First-principles data

- Al4(P2S6)3 [C2, #5]: r2SCAN+rVV10 phononic thermal conductivity κph parallel to the crystallographic a axis at 300 K from the BTE at the r2SCAN level 7.91 W/m·K, lattice contribution to the thermal conductivity along b at 300 K (Boltzmann transport, r2SCAN meta-GGA) 7.92 W/m·K, lattice thermal conductivity along the c axis at 300 K (BTE, r2SCAN) 2.51 W/m·K, κ-weighted median phonon MFP (r2SCAN, BTE, 300 K) 81.0 nm, Tr(κL)/3 of the isotopically pure material at 300 K (BTE, r2SCAN functional) 5.96 W/m·K, four-phonon (4ph) share of scattering among the phonons responsible for heat transport at 300 K from the Peierls–Boltzmann equation in r2SCAN 3.8 %
- neodymium metaborate [C2/c, #15]: r²SCAN heat of formation -3.0 eV atom⁻¹
- 4H-gallium mononitride [P63mc, #186]: HSE phonon thermal conductivity along a at 300 K from the BTE with HSE06 force constants 186.42 W/m·K, lattice contribution to the thermal conductivity along b at 300 K (Boltzmann transport, HSE06 hybrid functional) 186.42 W/m·K, κL,c (300 K, BTE, HSE06) 163.31 W/m·K, cutoff MFP giving half of the total lattice thermal conductivity at 300 K by the BTE with the HSE06 hybrid functional 280.5 nm, directionally averaged lattice thermal conductivity κL of the isotopically pure crystal at 300 K from the HSE06 phonon BTE 246.43 W/m·K, relative contribution of four-phonon processes to the scattering of heat-carrying modes at 300 K, from the Boltzmann transport equation with HSE06 5.0 %; vs lab value: GaN (wurtzite, P63mc): thermal conductivity 215 W/(m K) (in the basal plane, low defect density, natural isotopes), thermal conductivity 225 W/(m K) (along c, low defect density, natural isotopes)
- BiCuTeSe [R3m], temperature: 300, bands: hse06: Boltzmann transport at a constant relaxation time (r2SCAN's bands fitted to HSE06's, with spin-orbit coupling) undoped Seebeck coefficient at 300 K -102 μV/K
- PtTe4 [R-3m, #166]: r2SCAN+rVV10, from the optical spectrum Drude plasma frequency 7.99 eV
- Ba2Mg(BO3)2 [R-3m, #166]: r2SCAN0 heat of formation -3.1 eV atom⁻¹
- ordered Zr0.75Ti0.25OS [P4mm, #99]: HSE calculated direct band gap 1.45 eV, ρ 5.43 g/cm³, formation energy ΔEcp relative to the most competing phases 116 meV/atom
- ScIrTe [F-43m, #216]: HSE magnetic moment per atom 0.0 μB/atom
- Rh2Ir [P63/mmc, #194]: r²SCAN average volume per atom 14 Å³ per atom
- Cs5GeSb2As [Pnma, #62], temperature: 300: Boltzmann equation in r2SCAN BTE-calculated mean phonon thermal conductivity κph at 300 K using the r²SCAN functional 0.19 W/m·K, minimum principal component of κph(300 K) from the BTE at the r²SCAN level 0.15 W/m·K, max-to-min anisotropy ratio of the phonon thermal conductivity at 300 K from r²SCAN BTE calculations 1.66, mode-averaged phonon linewidth normalized by frequency at 300 K with the r2SCAN meta-GGA 7.8 %, relative coherence contribution to the lattice thermal conductivity at 300 K (r2SCAN) 58 %
- NaBaBr3 [Cmcm]: a fit to the RPA's screening (on r2SCAN's bands) screening wave vector 1.20 Å⁻¹
- Ra2SiO4 [C2/m, #12]: HSE maximum directional lattice thermal conductivity κ_lat at T = 300 K (BTE with HSE06 force constants) 1.57 W/m·K
- La8Al2W14O51 [P-3, #147]: r²SCAN heat of formation -2.8 eV atom⁻¹
- ordered SnTe0.5Se0.5 [R3m, #160]: r2SCAN+rVV10 shear modulus G 21 GPa, tensile modulus 53 GPa
- BaTeF6 [P21/c, #14]: r2SCAN+rVV10 heat of formation -3.1 eV atom⁻¹
- zinc monoxide: HSE calculated VBM–CBM gap 2.5 eV; vs lab value: band gap 3.35 eV (300 K)
- BiCdI2 [P-3m1, #164], temperature: 600, bands: hse06, carriers: electrons, doping: 19: strained cells' stresses (r2SCAN+rVV10) P-wave modulus (AMSET input) 32 GPa
- CsPb2F6 [Fm-3m]: G0W0@r2SCAN quasiparticle band narrowing at the Fermi energy (G₀W₀ on top of r²SCAN) -3 %, occupied quasiparticle bandwidth from one-shot GW on r2SCAN 9.16 eV, Fermi-level renormalisation factor Z from single-shot GW on r²SCAN 0.56
- Ga2TiO5 [Pnma, #62]: r²SCAN bulk modulus B0 131 GPa
- Zn2CoS3 [I-4m2, #119]: r2SCAN+rVV10 average volume per atom 19 Å³ per atom
- CaRh2Si2 [I4/mmm, #139]: GGA-PBEsol heat of formation -1.0 eV atom⁻¹
- ordered Cd0.5Zn0.5In2SnAs4 [P-42m, #111]: rev-vdW-DF2 average volume per atom 28 Å³ per atom
- YTc4Si2 [Cmmm, #65], spin-orbit: if heavy: r2SCAN with the coupling to phonons Sommerfeld coefficient γ (r2SCAN, SOC-corrected where applicable) 24.06 mJ/(mol K²)
- Bi2MgTe4 [R-3m, #166], temperature: 300, bands: hse06, doping: 19: r2SCAN's bands fitted to HSE06's (with spin-orbit coupling) Eg used (HSE06+SOC, < 0 for band overlap) 0.16 eV
- ScIrS3 [Pnma, #62]: HSE calculated direct band gap 1.70 eV, calculated E_gap with SO coupling 1.67 eV
- lithium iodide [I4/mmm, #139]: r2SCAN+D4 ρ 4.03 g/cm³, formation energy ΔEcp relative to the most competing phases 28 meV/atom; vs lab value: LiI (Fm-3m): density 4016 kg/m³, or 4.016 g/cm³
- Mo4TcSiB2 [I4/mcm, #140]: r²SCAN magnetic moment per atom 0.0 μB/atom
- Rb2HgGe [Cmcm]: r²SCAN shear modulus G 7 GPa, tensile modulus 18 GPa
- tin monotelluride [Pnma, #62], temperature: 300, bands: hse06, carriers: holes, doping: 19: perturbation theory (r2SCAN) ε_inf specified in the AMSET settings 20.2
- pyrite-type CdSe2 [Pa-3, #205]: HSE calculated direct band gap 1.69 eV, ρ 6.02 g/cm³, formation energy ΔEcp relative to the most competing phases 69 meV/atom
- cadmium diphosphide [Pna21, #33]: AMSET without the carriers' screening of phonons (r2SCAN's bands fitted to HSE06's, with spin-orbit coupling) AMSET electron drift mobility at T = 900 K 16 cm2/V·s, maximum n-type power factor at 900 K (AMSET) 23.2 μW/(cm K²), Seebeck coefficient calculated with AMSET at 900 K and an electron concentration of 10¹⁹ cm⁻³ -495 μV/K, peak n-type ZT at 900 K with an assumed lattice thermal conductivity 1.24, AMSET-calculated n-type mobility at 900 K along the axis with the second-highest mobility 15 cm2/V·s, Fröhlich scattering rate for electrons in the pristine material at 900 K 127.8 per ps
- ordered MgSe0.5S0.5 [R-3m, #166]: r²SCAN shear modulus G 51 GPa, tensile modulus 124 GPa